KLi2Sb [Pmmn], (100) surface, 14.2 Å film | DFT-HSE06 | mean nearest-neighbour (NN) spacing: 2.910 Å | height difference between the highest and lowest nuclei in the film: 11.91 Å | shortest interatomic contact: 2.641 Å
Sc₅NiAg₄ [P4/mmm], (110) face, 9.3 Å thick | DFT-r2SCAN | mean nearest-neighbour (NN) spacing: 2.756 Å | height difference between the highest and lowest nuclei in the film: 7.416 Å | shortest interatomic contact: 2.490 Å
HfSe₃ [P2₁/m], isolated sheet, 2 ML | HSE06+D3 | mean nearest-neighbour (NN) spacing: 2.519 Å | vertical distance between the top and bottom atoms: 15.68 Å | average interlayer spacing: 9.540 Å
CaRu₄Sn₆ [I4̄2m], (001) face, 4.9 Å thick | DFT-r2SCAN | mean nearest-neighbour (NN) spacing: 2.773 Å | height difference between the highest and lowest nuclei in the film: 3.817 Å | shortest interatomic contact: 2.709 Å
Fe₄Pt₃Ni [P4/mmm], (110) face, 5.6 Å thick | DFT-PBEsol | mean nearest-neighbour (NN) spacing: 2.540 Å | height difference between the highest and lowest nuclei in the film: 3.793 Å | shortest interatomic contact: 2.374 Å
Nb₂CoAl₃ [P6₃/mmc], (101̄0) face, 4.4 Å thick | DFT-r2SCAN | mean nearest-neighbour (NN) spacing: 2.498 Å | height difference between the highest and lowest nuclei in the film: 2.947 Å | shortest interatomic contact: 2.436 Å
Zr2CuGe4 [Cmcm], (001) surface, 9.4 Å film | DFT-PBEsol | mean nearest-neighbour (NN) spacing: 2.578 Å | height difference between the highest and lowest nuclei in the film: 7.782 Å | shortest interatomic contact: 2.333 Å
InAl₃As₂Sb₂ [R3m], (112̄0) face, 10.6 Å thick | DFT-HSE06 | mean nearest-neighbour (NN) spacing: 2.546 Å | height difference between the highest and lowest nuclei in the film: 9.293 Å | shortest interatomic contact: 2.429 Å
BaIrO₃ [P6₃mc], (112̄0) face, 11.4 Å thick | DFT-r2SCAN | mean nearest-neighbour (NN) spacing: 2.153 Å | height difference between the highest and lowest nuclei in the film: 10.94 Å | shortest interatomic contact: 1.962 Å
Sc₅RhAu₄ [P4/mmm], (110) face, 7.0 Å thick | DFT-r2SCAN | mean nearest-neighbour (NN) spacing: 2.794 Å | height difference between the highest and lowest nuclei in the film: 4.864 Å | shortest interatomic contact: 2.590 Å
KAuO₂ [Cmcm], (100) face, 10.8 Å thick | DFT-HSE06 | mean nearest-neighbour (NN) spacing: 2.150 Å | height difference between the highest and lowest nuclei in the film: 8.643 Å | shortest interatomic contact: 1.987 Å
Ag₈Al [I4/mmm], (100) face, 17.1 Å thick | DFT-r2SCAN | mean nearest-neighbour (NN) spacing: 2.821 Å | height difference between the highest and lowest nuclei in the film: 15.65 Å | shortest interatomic contact: 2.772 Å
MgHg₃SeTe₃ [R3m], (112̄0) face, 11.3 Å thick | DFT-r2SCAN | mean nearest-neighbour (NN) spacing: 2.728 Å | height difference between the highest and lowest nuclei in the film: 9.817 Å | shortest interatomic contact: 2.607 Å
W₆Mo [I4/mmm], (100) face, 7.9 Å thick | DFT-r2SCAN | mean nearest-neighbour (NN) spacing: 2.646 Å | height difference between the highest and lowest nuclei in the film: 6.145 Å | shortest interatomic contact: 2.583 Å
Ba₂Au₅Ga [I4mm], (100) face, 13.0 Å thick | DFT-r2SCAN | mean nearest-neighbour (NN) spacing: 2.771 Å | shortest interatomic contact: 2.507 Å
NaAg4Cl5 [I4/mmm], (100) surface, 7.7 Å film | DFT-r2SCAN | mean nearest-neighbour (NN) spacing: 2.674 Å | height difference between the highest and lowest nuclei in the film: 6.334 Å | shortest interatomic contact: 2.620 Å